{"compound": "melt-quenched amorphous Nb0.63Si0.29Ti0.08O2.315", "method": "r2SCAN with HSE06's shift", "remark": "a learned potential made the glass", "computed band gap energy by the Tauc method [eV]": 4.207, "n at 633 nm": 1.955}
{"compound": "melt-quenched amorphous Ti0.46Ta0.34Al0.2O2.07", "method": "r2SCAN with HSE06's shift", "remark": "a learned potential made the glass", "computed band gap energy by the Tauc method [eV]": 4.230, "n at 633 nm": 2.130}